Q: What does LDA give for strontium calcium magnesium chloride (Sr₂CaMgCl₈) in Pmmm (remark: doubtful: it includes the strain energy of another functional's geometry)?
A: The energy relative to the Immm order is 8.858 meV/atom.

Task: estimate the PET-OMat-S (machine-learned potential) result for Cr2MoNb2N5 in P1.
Answer: volume 9.9 Å³/atom

Task: estimate the r2SCAN result for the Nb-Pt compound Nb₂Pt₃ in I4/mmm.
Answer: density 16.01 g/cm³, mean distance to the nearest neighbour 2.793 Å, lattice constant a 2.805 Å, lattice constant c 20.32 Å and mean distance from the Nb site to its 12 nearest neighbours 2.816 Å

Task: estimate the AM05 result for B1 Ga1 In4 N6 in P3.
Answer: calculated smallest direct gap 0.317 eV

Task: estimate the SevenNet-l3i5 (machine-learned potential) result for EuMg5 in P6/mmm (remark: without LO-TO splitting).
Answer: top optical phonon 266 cm-1

Task: estimate the r2SCAN result for rutile vanadium dioxide (+1.5% axial strain in the [110] direction).
Answer: density of states within about 0.2 eV of the Fermi level 0.463 states/eV per atom, spin polarisation near the Fermi level 100 %, largest spin moment on one atom 1.146 μB, energy relative to the unstrained cell 2.986 meV/atom and uniaxial stress, positive in tension 6.755 GPa

Q: What does WC give for manganese titanium sulfide (Mn₂TiS₄) in Cm (+0.8% equibiaxial strain in (001))?
A: The density of states within about 0.2 eV of the Fermi level is 0.608 states/eV per atom, the spin polarisation near the Fermi level is 1.26 % and the largest spin moment on one atom is 4.232 μB.

Task: estimate the PET-OMAD-S (machine-learned potential) result for B2 PdAl in Pm-3m.
Answer: shear modulus (Hill average) 53.38 GPa, Young's modulus (Hill average) 143.5 GPa, elastic constant C11 190.7 GPa, elastic constant C12 134.9 GPa, elastic constant C44 82.28 GPa and Poisson's ratio (Hill average) 0.344